| Compound | Symmetry | Case | Functional | N(E) within ~0.4 eV of EF [states/eV per atom] |
|---|---|---|---|---|
| ZrTiInN | P-6m2 | neutral In vacancy (next to 6 In and 6 Ti), 32-atom cell | PBE | 0.576 |
| NiCu | Pm3̄m, #221 | germanium substituting for copper, 25% Ge | r2SCAN | 0.570 |